Calculated properties

r2SCAN+U run on BaTi6O12 (I4/m) finished: volume = 12.1 Å³/atom
r2SCANh run on Ag₂₄NO₃₂P₇ (I23) finished: formation energy = -1.10 eV/atom
r2SCAN+rVV10 run on ZnCdSi₂P₄ (I4̄) finished: bulk modulus = 90 GPa
r2SCAN+rVV10 run on In₂HgSe₃ (Pmma) finished: binding energy of a hydrogen-like donor = 17.2 meV, orbital radius of a hydrogen-like donor = 23.9 Å, static permittivity that screens a point charge = 17.3
r2SCAN run on LuRu (Pm-3m) finished: density = 12.61 g/cm³, energy above competing phases = -3 meV/atom, cohesive energy = 5.76 eV/atom, states at Fermi level = 0.79 per eV per atom
r2SCAN run on ZrGeSi (Cmcm), NSP calculation finished: volume = 17.5 Å³/atom
r2SCAN run on CdSO3 (P21/c) finished: magnetic moment = 0.00 μB/atom
r2SCAN run on Y2AgCd (P4/mmm) finished: formation energy = -0.35 eV/atom
r2SCAN run on TaGe (Cmcm) finished: density = 12.59 g/cm³, energy above competing phases = 279 meV/atom, cohesive energy = 5.97 eV/atom, states at Fermi level = 0.55 per eV per atom
r2SCAN run on Sc₂CdSe₄ (Fd3̄m) finished: shear modulus = 22 GPa, Young's modulus = 59 GPa
r2SCAN+U run on MoUO₅ (Pcca), neutral O-site vacancy finished: change of the net moment by a vacancy = 2 μB
LDA run on Ti2Si (I4/mcm) finished: density = 4.66 g/cm³, energy above competing phases = 13 meV/atom, states at Fermi level = 0.46 per eV per atom
PBEsol run on Fe₅Si₂B (I4/mcm) finished: shear modulus = 121 GPa, Young's modulus = 305 GPa
DD-RSH-CAM, as a correction to r2SCAN run on In₂Sr₃O₆ (I4/mmm), (101) surface plane (remark: the crystal distorts in a learned potential) finished: electron affinity by DD-RSH-CAM = 2.15 eV, ionisation energy by DD-RSH-CAM at the most stable face = 5.61 eV
r2SCAN run on La2Pd4Al3 (C2/m) finished: formation energy = -0.62 eV/atom
the study of a defect (r2SCAN, against HSE06's band edges, with one trapped carrier's self-interaction removed) run on CaFe2O4-type Y₂SrO₄, K-on-Sr substitution finished: defect's formation energy in mid-gap, under the growth that favours it = -0.37 eV